Computed values

| compound | space group | theory | remark | E_mix (ref. CsRbV₂N₄ and CsRbNb₂N₄, both F4̄3m) [meV/atom] |
|---|---|---|---|---|
| CsRbNbVN4 | F-43m | HSEsol | doubtful: the cell and its end members may not have kept one structure | 4.990 |